Computed values

vdW-DF2 run on Ni8Te(001) surface (space group I4/mmm, no. 139), 7.2 Å thick layer finished: net magnetization = 0.36 μB per atom